r²SCAN0 run on caesium hexachloroplatinate (Fm3̄m), S replacing Cl, 1 of 24 replaced finished: computed occupied-unoccupied gap = 3.096 eV, M_tot per cell = 1 Bohr magnetons, maximum local spin moment = 0.543 Bohr magnetons
WC run on Ga₅In₃As₈ (Amm2), neutral Ga vacancy defect (site 3 of 3), 32-atom supercell finished: computed occupied-unoccupied gap = 0.000 eV
HSEsol run on carbon (R3̄m) finished: computed occupied-unoccupied gap = 0.016 eV
PBE+D3(BJ) run on Ga₄TeSeS₂ (P3m1), neutral Ga antisite on the Te site, 32-atom supercell finished: computed occupied-unoccupied gap = 0.000 eV
r²SCAN+D3(BJ) run on Hg2SeTe (R3m), Al substituting for Hg (next to 1 Se and 3 Te), 1 in 14 finished: computed occupied-unoccupied gap = 0.000 eV
GGA-PBEsol run on GaIn₄As₅ (R3m) finished: computed occupied-unoccupied gap = 0.000 eV
GGA-PBEsol run on Si (P-1) finished: computed occupied-unoccupied gap = 0.195 eV
r²SCAN run on GaAlIn₂As₃Sb (Pm), neutral As antisite on the In site (next to 2 As and 2 Sb), 32-atom supercell finished: computed occupied-unoccupied gap = 0.000 eV
r²SCAN run on AlGaIn₄Sb₆ (Pm), neutral Sb antisite on the In site (site 4 of 4), 24-atom supercell finished: computed occupied-unoccupied gap = 0.000 eV
r²SCAN run on SrSi2 (P4132), Ge substituting for Si, 6.25% Ge finished: computed occupied-unoccupied gap = 0.000 eV
r²SCAN run on Ge₂As₂Te₅ (P3̄m1), neutral Te vacancy defect (next to 3 As), 36-atom supercell (remark: doubtful: the moment doesn't fit the electron count, so bands are partly filled on this k-mesh) finished: computed occupied-unoccupied gap = 0.000 eV
GGA-PBE run on Pb2SnS3 (P-3m1) finished: computed occupied-unoccupied gap = 0.029 eV
PBEsol+D3 run on CdHg3Zn2Te6 (P1), neutral Hg interstitial, 24-atom cell finished: computed occupied-unoccupied gap = 0.000 eV
mBJ run on spinel tin(IV) nitride, neutral Sn vacancy defect (6-fold site), 28-atom supercell finished: computed occupied-unoccupied gap = 0.000 eV
GGA-PBEsol run on Hg₅CdS₅Se (P3m1), Br replacing S (site 3 of 5), 1 of 15 replaced finished: computed occupied-unoccupied gap = 0.000 eV
HSE06@PBE run on SnSi2O6 (C2), neutral Sn vacancy, 36-atom cell finished: computed occupied-unoccupied gap = 2.697 eV, M_tot per cell = 4 Bohr magnetons, maximum local spin moment = 0.482 Bohr magnetons
HSE06@PBE run on Ge₂SSe (P2₁/m), Al replacing Ge (next to 2 S and 1 Se), 1 of 16 replaced finished: computed occupied-unoccupied gap = 0.647 eV, M_tot per cell = 0.999 Bohr magnetons, maximum local spin moment = 0.145 Bohr magnetons
r²SCAN+D3(BJ)+SOC run on In₄TeSeS₂ (P3m1), neutral Cu interstitial, (0001) biaxial strain ε = -1.5% (indexed on the ordered crystal's axes), 32 atoms per cell finished: computed occupied-unoccupied gap = 0.000 eV
PW91 run on 2H-indium(III) arsenide, -3% biaxial strain in the (0001) plane finished: computed occupied-unoccupied gap = 0.000 eV
DFT-LDA run on AlAgSSe (R3m), Sb replacing Se, at a (0001) biaxial strain of +3% (ordered structure's axes), site fraction 1/7 finished: computed occupied-unoccupied gap = 0.000 eV
HSEsol run on As₅SbSe₂Te₇ (P3m1), S replacing Se (3-fold site), 1 of 6 replaced finished: computed occupied-unoccupied gap = 0.181 eV
SCAN run on α-magnesium bismuthide, Sb replacing Mg (6-fold site), 1 of 18 replaced finished: computed occupied-unoccupied gap = 0.000 eV
HSE run on In₂PAs (P3m1), Si replacing As (site 3 of 3), 8.33% Si doping finished: computed occupied-unoccupied gap = 0.000 eV
r²SCAN+D4 run on CuAu-ordered Ga₂AsSb, +2.4% biaxial strain in the (001) plane finished: computed occupied-unoccupied gap = 0.000 eV
TPSS run on omeiite (OsAs2) (Pnnm), neutral As-on-Os antisite, 24-atom cell finished: computed occupied-unoccupied gap = 0.000 eV
PBE+D3 run on Si₂C₃ (I4̄m2), B replacing C (site 4 of 4), 16.7% B doping finished: computed occupied-unoccupied gap = 0.000 eV
HSE06@PBE run on selenium disulfide (C2), neutral interstitial Se, 24-atom supercell finished: computed occupied-unoccupied gap = 2.061 eV
optB88-vdW run on marcasite-type ruthenium diphosphide (Pnnm), neutral P vacancy defect, 24-atom supercell finished: computed occupied-unoccupied gap = 0.000 eV
PBE0 run on HfO2 (Pca21), neutral O vacancy (4-fold site), 24-atom cell finished: computed occupied-unoccupied gap = 3.075 eV
DFT-LDA run on Sn₄HfS₁₀ (P3̄m1), Sb replacing S (site 3 of 5), 10% Sb doping finished: computed occupied-unoccupied gap = 0.000 eV
GGA-PBE run on silver(I) sulfide (Cmcm), As replacing S, 25% As-doped, under -1% (001) epitaxial strain finished: computed occupied-unoccupied gap = 0.000 eV
HSE06@PBE run on Al₃As₂Sb (Imm2), neutral As antisite on the Al site (next to 2 As and 2 Sb), 30-atom supercell finished: computed occupied-unoccupied gap = 0.638 eV